{"compound": "Co3Ir2Ni2", "space_group": "C2/m", "method": "DFT-r2SCAN", "magnetisation [T]": 1.17, "spin polarisation at Fermi level [%]": -56}
{"compound": "Ni4N", "space_group": "Pm-3m", "method": "DFT-r2SCAN", "magnetisation [T]": 0.19, "spin polarisation at Fermi level [%]": -42}
{"compound": "F12Rb2SrV3", "space_group": "C2/m", "method": "r2SCAN+U", "magnetisation [T]": 0.28}
{"compound": "EuSrTe2", "space_group": "R-3m", "method": "r2SCAN+rVV10", "magnetisation [T]": 0.57, "spin polarisation at Fermi level [%]": 100}
{"compound": "BiCrPd14", "space_group": "P4/mmm", "method": "DFT-r2SCAN", "magnetisation [T]": 0.14, "spin polarisation at Fermi level [%]": 28}
{"compound": "CoLa8NiPt2", "space_group": "P2/m", "method": "DFT-r2SCAN", "magnetisation [T]": 0.024, "spin polarisation at Fermi level [%]": 4}
{"compound": "NaBa3RhO6", "space_group": "R-3c", "method": "DFT-r2SCAN", "magnetisation [T]": 0.13, "spin polarisation at Fermi level [%]": -100}
{"compound": "Ti4Co3Cu", "space_group": "Pmmm", "method": "DFT-r2SCAN", "magnetisation [T]": 0.18, "spin polarisation at Fermi level [%]": 47}
{"compound": "Mn2Am3Sb3O14", "space_group": "R-3m", "method": "r2SCAN+U", "magnetisation [T]": 0.74}
{"compound": "Mn5(HAsO4)2(AsO4)2·4H2O", "space_group": "C2/c", "method": "r2SCAN+U", "magnetisation [T]": 0.14}
{"compound": "Ir3La2NiP4", "space_group": "P-4m2", "method": "DFT-r2SCAN", "magnetisation [T]": 0.067, "spin polarisation at Fermi level [%]": -16}
{"compound": "LiAgPuCl6", "space_group": "P-31c", "method": "r2SCAN+U", "magnetisation [T]": 0.21}
{"compound": "MnTiF6·6H2O", "space_group": "R-3", "method": "r2SCAN+U+rVV10", "magnetisation [T]": 0.22}
{"compound": "AgRuSbO6", "space_group": "C2/c", "method": "DFT-r2SCAN", "magnetisation [T]": 0.21, "spin polarisation at Fermi level [%]": 53}
{"compound": "B2Ir3Np", "space_group": "P6/mmm", "method": "DFT-r2SCAN", "magnetisation [T]": 0.55, "spin polarisation at Fermi level [%]": 16}
{"compound": "Fe2PtTi", "space_group": "P4/mmm", "method": "DFT-r2SCAN", "magnetisation [T]": 0.83, "spin polarisation at Fermi level [%]": -92}
{"compound": "ClO8P2Pu", "space_group": "C2/m", "method": "DFT-r2SCAN", "magnetisation [T]": 0.17, "spin polarisation at Fermi level [%]": 100}
{"compound": "BiZnZr6", "space_group": "Pm-3", "method": "DFT-r2SCAN", "magnetisation [T]": 0.079, "spin polarisation at Fermi level [%]": 33}
{"compound": "HfMgSc6", "space_group": "P4/mmm", "method": "DFT-r2SCAN", "magnetisation [T]": 0.087, "spin polarisation at Fermi level [%]": 11}
{"compound": "Rb4Sc3Te8U", "space_group": "R-3m", "method": "r2SCAN+rVV10", "magnetisation [T]": 0.062}
{"compound": "NiCo5Te8", "space_group": "F-43m", "method": "DFT-r2SCAN", "magnetisation [T]": 0.048, "spin polarisation at Fermi level [%]": 1}
{"compound": "MgSc14Zr", "space_group": "Amm2", "method": "DFT-r2SCAN", "magnetisation [T]": 0.061, "spin polarisation at Fermi level [%]": 3}
{"compound": "CoGa2Pd", "space_group": "P4/mmm", "method": "DFT-r2SCAN", "magnetisation [T]": 0.22, "spin polarisation at Fermi level [%]": 7}
{"compound": "AlNi4", "space_group": "I4/m", "method": "DFT-r2SCAN", "magnetisation [T]": 0.33, "spin polarisation at Fermi level [%]": -53}
{"compound": "MgMnPd6", "space_group": "I4mm", "method": "DFT-r2SCAN", "magnetisation [T]": 0.51, "spin polarisation at Fermi level [%]": -39}
{"compound": "La8Te", "space_group": "P-62m", "method": "DFT-r2SCAN", "magnetisation [T]": 0.052, "spin polarisation at Fermi level [%]": 8}
{"compound": "Cr2MnS2Se2", "space_group": "F-43m", "method": "DFT-r2SCAN", "magnetisation [T]": 0.50, "observed": "Cr2MnS2Se2 (spinel, Fd-3m): saturation moment per atom 0.369 μB (1.5 K, extrapolated to zero field, magnetization)"}
{"compound": "CaNa3O6Tl2", "space_group": "C2/m", "method": "DFT-r2SCAN", "magnetisation [T]": 0.072, "spin polarisation at Fermi level [%]": -100}
{"compound": "As2BaO8Sc", "space_group": "C2/m", "method": "DFT-r2SCAN", "magnetisation [T]": 0.062, "spin polarisation at Fermi level [%]": -100}
{"compound": "CrCsO7V2", "space_group": "P2/c", "method": "r2SCAN+U", "magnetisation [T]": 0.24}
{"compound": "CaCu3Sn4O12", "space_group": "Im-3", "method": "DFT-r2SCAN", "magnetisation [T]": 0.16}
{"compound": "C10H32CoN6O16S2", "space_group": "P-1", "method": "r2SCAN+U+rVV10", "magnetisation [T]": 0.060}